r²SCAN+rVV10 run on CsCl-type caesium bromide finished: Cs 5p orbital occupancy per atom = 6.0, centre of gravity of the occupied Cs 5p states with respect to the top of the valence band = -6.68 eV, Br 4p orbital occupancy per atom = 5.8, centre of gravity of the occupied Br 4p states with respect to the top of the valence band = -0.54 eV
HSE run on HfTe6Tl2U2 (space group No. 12) finished: computed min. direct gap = 0.86 eV
r²SCAN run on LaAuPb (space group P63/mmc) finished: D(EF) = 0.18 per eV per atom
HSE run on As2Li3Np (space group No. 164) finished: computed spin-resolved band gap (one channel) = 1.44 eV